DFT (r2SCAN) run on (100)-oriented Ba3O12Si3Y2 surface in Ia-3d (remark: may be polar) finished: surface energy γ = 1.53 J/m2
r²SCAN+rVV10 run on ZnBeTe2 in Pna21, (010) surface finished: surface energy γ = 0.45 J/m2
DFT (r2SCAN) run on (110)-oriented bcc Cr surface finished: surface energy γ = 2.79 J/m2; vs experimental value: Cr (bcc, Im-3m): mean surface energy = 2.2 J/m²
DFT (r2SCAN) run on (001)-oriented P2Ru2Tb surface in I4/mmm finished: surface energy γ = 1.24 J/m2
r²SCAN+rVV10 run on (001)-oriented Be4Se5Zn surface in P21 finished: surface energy γ = 0.61 J/m2
DFT (r2SCAN) run on (001)-oriented Al3Mg2Ru4 surface in I4/mmm finished: surface energy γ = 0.55 J/m2
DFT (r2SCAN) run on (211)-oriented Co4Mn3V surface in Im-3m finished: surface energy γ = 2.85 J/m2
DFT (r2SCAN) run on (20-1)-oriented BaBeCa7Mn15P16 surface in Cm finished: surface energy γ = 0.69 J/m2
DFT (r2SCAN) run on (001)-oriented Ga2MgMn surface in P4/mmm finished: surface energy γ = 0.99 J/m2
DFT (r2SCAN) run on (0001)-oriented CV2 surface in P-3m1 finished: surface energy γ = 2.96 J/m2
r²SCAN+rVV10 run on Er6Pd2Pt in P-62m, (10-11) surface finished: surface energy γ = 1.39 J/m2
r²SCAN+U run on Ni2ThO4 in P4/nmm, (001) surface (remark: may be polar) finished: surface energy γ = 1.11 J/m2